First-principles data

initially bare AlN(10-10) with 4.3 N per nm² removed and 3 Cl put in place of each (periodic surface cell, 0.93 nm² in area) was studied in r2SCAN+rVV10 (remark: a rebuilt layer, which a real surface needn't reach), where its pre-modification mean Bader charge, lifted surface Al bonded to 3 added Cl equals 2.47 e and its average Bader charge after modification on lifted surface Al bonded to 3 added Cl equals 2.47 e.
a restructured amorphous Si3N4 surface bearing NH2 and NH following exchange of 0.9 NH2 per nm² for bromine (periodic surface cell, 1.16 nm² in area) was studied in r2SCAN+rVV10 (remark: one patch of a glass that a learned potential made), where its Q_Bader (mean, before modification) of surface Si that ends up bonded to 1 added Br equals 3.19 e, its post-modification mean Bader charge of surface Si bound to 1 added Br equals 3.09 e, its initial mean bond distance to back-bonded N neighbours, intact bonds, for surface Si that takes up 1 added Br equals 1.757 Å and its mean bond distance from surface Si carrying 1 added Br to its back-bonded N neighbours, intact bonds, after modification equals 1.737 Å.
Within r2SCAN+rVV10, the hydroxylated (001) surface of anatase TiO2, carrying 4.7 terminal OH per nm², with 1.6 HCl per nm² adsorbed (periodic surface cell, 1.28 nm² in area) is found to have a Q_Bader (mean, before modification) of surface O that ends up bonded to 1 added H of -1.13 e, a post-modification mean Bader charge of surface O bound to 1 added H of -1.24 e, an initial mean bond distance to back-bonded Ti neighbours, intact bonds, for surface O that takes up 1 added H of 1.808 Å and a mean bond distance from surface O carrying 1 added H to its back-bonded Ti neighbours, intact bonds, after modification of 2.079 Å.
Within r2SCAN+rVV10, MgO(100) (initially clean) + 11.4 HCl(ads) per nm² (periodic surface cell, 1.41 nm² in area) (remark: a rebuilt layer, which a real surface needn't reach) is found to have a pre-modification mean Bader charge, lifted surface Mg bonded to 5 added Cl of 1.74 e and an average Bader charge after modification on lifted surface Mg bonded to 5 added Cl of 1.74 e.
amorphous HfO2 with 6.7 OH per nm², after adsorbing 5.0 HF per nm² (1.20 nm² cell) was studied in r2SCAN+rVV10 (remark: a rebuilt layer, which a real surface needn't reach; one patch of a glass that a learned potential made), where its Q_Bader (mean, before modification) of surface Hf that ends up bonded to 1 added F equals 2.70 e, its post-modification mean Bader charge of surface Hf bound to 1 added F equals 2.75 e, its initial mean bond distance to back-bonded O neighbours, intact bonds, for surface Hf that takes up 1 added F equals 2.112 Å and its mean bond distance from surface Hf carrying 1 added F to its back-bonded O neighbours, intact bonds, after modification equals 2.124 Å.
Within r2SCAN+rVV10, HF-adsorbed a-Al2O3 (0.9 HF/nm², initially bare surface) (periodic surface cell, 1.11 nm² in area) (remark: a rebuilt layer, which a real surface needn't reach; one patch of a glass that a learned potential made) is found to have a Q_Bader (mean, before modification) of surface Al that ends up bonded to 1 added F of 2.56 e, a post-modification mean Bader charge of surface Al bound to 1 added F of 2.60 e, an initial mean bond distance to back-bonded O neighbours, intact bonds, for surface Al that takes up 1 added F of 1.725 Å and a mean bond distance from surface Al carrying 1 added F to its back-bonded O neighbours, intact bonds, after modification of 1.773 Å.